formula	symmetry	functional	remark	net magnetization [μB per atom]
cubic Pd4Hf3Ge	Im-3m, #229	DFT (r2SCAN)	-	0.00
tetragonal AlMn4Ti5	P4/m, #83	DFT (r2SCAN)	-	0.27
trigonal TcRuBiO6	P312, #149	DFT (r2SCAN)	-	0.00
monoclinic GaLiGeSiN4	Pc, #7	r2SCANh	-	0.00
Mn3FeB16	P2/m	DFT (r2SCAN)	-	0.03
monoclinic TiZr2O6	P21/c, #14	DFT (r2SCAN)	-	0.00
Sr2Cu2IrO5	Pnnm	DFT (r2SCAN)	-	0.00
monoclinic MoLa2O6	P21/c, #14	DFT (r2SCAN)	-	0.00
ThSe2	P-62m	DFT (r2SCAN)	-	0.00
monoclinic Mg2MnGa2V3O19P4HF	Pm, #6	r2SCAN+U	-	0.00
cubic Co2MnZr3O	Fd-3m, #227	DFT (r2SCAN)	-	0.61
hexagonal Co7ZrSc11B16	P6/mmm, #191	DFT (r2SCAN)	the magnetic order is undecided	0.28
trigonal AlSi4C4N	P3m1, #156	DFT (r2SCAN)	-	0.00
trigonal InTbSb2	P3m1, #156	r2SCAN+rVV10	4f moments left out	0.00
tetragonal Zn3PtPdIrCoCr	P4mm, #99	DFT (r2SCAN)	-	0.23
triclinic V6Si4O13F2	P-1, #2	r2SCAN+rVV10	-	0.00
tetragonal Ir2Cr	I4/mmm, #139	DFT (r2SCAN)	-	0.00
orthorhombic Ni2CoV3Si3	Amm2, #38	DFT (r2SCAN)	-	0.00
BiNbO5	P-1	r2SCAN+rVV10	-	0.03
tetragonal TlAuZr	P4/nmm, #129	DFT (r2SCAN)	-	0.00
cubic ZrCaF6	-	DFT (r2SCAN)	-	0.00
Bi2GaSnTe6	P-3m1	r2SCAN+rVV10	-	0.00
orthorhombic SnCo2BaN2	Pmmm, #47	DFT (r2SCAN)	-	0.00
tetragonal Zr4Ca3As3	P4/nmm, #129	DFT (r2SCAN)	the magnetic order is undecided	0.00